{"formula": "SrAl2Si2", "sg": "P-3m1", "case": "-3% biaxial strain in the (0001) plane", "xc": "PET-MAD-S 1.6 (machine-learned potential)", "E_strained − E_unstrained [meV per atom]": 18.29, "mean in-plane stress (negative in compression) [GPa]": -4.332}
{"formula": "PdNiSn2", "sg": "Pmc21", "case": "uniaxial [010] strain of -3%", "xc": "PET-OMat-S (machine-learned potential)", "V/N [A^3/atom]": 18.3}
{"formula": "ordered PbS0.5Se0.5", "sg": "P4/mmm", "case": "uniaxial [001] strain of -2%", "xc": "PBEsol", "a-axis lattice constant [angstrom]": 4.257, "unit-cell parameter c [angstrom]": 5.884, "mass per unit volume [g/cc]": 8.183, "mean NN distance [angstrom]": 2.942, "distance from sulfur to the closest atom in its first coordination shell [angstrom]": 2.942, "longest S bond length in the first coordination shell [angstrom]": 3.010}
{"formula": "InPt2", "sg": "Fd-3m", "xc": "PET-OMAD-S (machine-learned potential)", "bulk modulus B [GPa]": 165}